Q: What does r2SCAN meta-GGA give for MgAl3ZrN5 (R3m)?
A: The density is 4.04 g/cm³, the energy above competing phases is 75 meV/atom and the cohesive energy is 5.76 eV/atom.

Q: What does r2SCAN+U give for orthorhombic MnCr2WO8 (Immm)?
A: The density is 6.44 g/cm³ and the energy above competing phases is 42 meV/atom.

Task: estimate the r2SCAN meta-GGA result for K4Nb(CN)8 (I-4).
Answer: density 1.91 g/cm³, energy above competing phases 208 meV/atom and cohesive energy 5.41 eV/atom

Task: estimate the r2SCAN meta-GGA result for hexagonal Na2ICl3 (P6_3/mmc).
Answer: density 2.76 g/cm³, energy above competing phases 29 meV/atom and cohesive energy 2.65 eV/atom

Q: What does r2SCAN meta-GGA give for orthorhombic Bi2Mg2Si2O9 (Pbam)?
A: The density is 5.84 g/cm³, the energy above competing phases is 37 meV/atom and the cohesive energy is 5.32 eV/atom.

Q: What does GGA-PBE give for cubic LiAg2Sb (Fm-3m)?
A: The density is 7.36 g/cm³, the energy above competing phases is 23 meV/atom, the cohesive energy is 2.55 eV/atom and the states at Fermi level is 0.11 per eV per atom.

Q: What does r2SCAN meta-GGA give for BaSrO2 (P4/nmm)?
A: The density is 5.51 g/cm³, the energy above competing phases is 28 meV/atom and the cohesive energy is 5.22 eV/atom.

Task: estimate the r2SCAN+U+rVV10 result for orthorhombic NaMnO2.
Answer: density 4.29 g/cm³ and energy above competing phases -70 meV/atom
Experiment gives NaMnO2 (Pmmn) a density of 4.2 g/cm³ (β).

Q: What does r2SCAN+U give for rhombohedral CaNiTi2O6 (R3)?
A: The density is 4.38 g/cm³.

Q: What does r2SCAN meta-GGA give for monoclinic MoP4 (C2/m)?
A: The density is 4.47 g/cm³, the energy above competing phases is 63 meV/atom, the cohesive energy is 4.17 eV/atom and the states at Fermi level is 0.27 per eV per atom.

Q: What does r2SCAN meta-GGA give for orthorhombic Sr2Cu2O5 (Pbam)?
A: The density is 5.75 g/cm³, the energy above competing phases is 55 meV/atom, the cohesive energy is 4.61 eV/atom and the states at Fermi level is 0.24 per eV per atom.

Q: What does r2SCAN+U give for Pb2MnF6 (Fmm2)?
A: The density is 7.09 g/cm³ and the energy above competing phases is 27 meV/atom.
In experiments on Pb2MnF6 (tetragonal, P42/nbc), the density is 7.1 g/cm³ (powder, pycnometry).

Task: estimate the r2SCAN+rVV10 result for orthorhombic CaHfO3 (Cmcm).
Answer: density 7.19 g/cm³, energy above competing phases 61 meV/atom and cohesive energy 7.14 eV/atom

Task: estimate the r2SCAN meta-GGA result for Yb2CCl2 (P-3m1).
Answer: density 6.59 g/cm³, energy above competing phases 234 meV/atom, cohesive energy 4.35 eV/atom and states at Fermi level 0.92 per eV per atom

Task: estimate the r2SCAN+rVV10 result for orthorhombic BiHgS2Cl (Pnma).
Answer: density 7.06 g/cm³, energy above competing phases 23 meV/atom and cohesive energy 2.72 eV/atom

Q: What does r2SCAN meta-GGA give for tetragonal LaPt2Be2 (I4/mmm)?
A: The density is 10.84 g/cm³, the energy above competing phases is 78 meV/atom, the cohesive energy is 5.43 eV/atom and the states at Fermi level is 0.45 per eV per atom.